Simulation summary

Si on C's site near the interface of nitrided SiO2 on the polar faces of 4H-SiC, 5.8 Å into the 4H-SiC from interface 2, the C face, (000-1), of 4H-SiC against nitrided SiO2, at a site bonded to 4 Si by hybrid DFT (HSE06) (remark: one site in one model; this method missed its lab check) → E(+1/0) − EV in terms of the 4H-SiC valence band edge 0.33 eV, EC − ε(+1/0) of 4H-SiC 2.81 eV, ε(+1/0) − E_VBM, a-SiO2 2.67 eV, EC − Et (+1/0, a-SiO2) 4.81 eV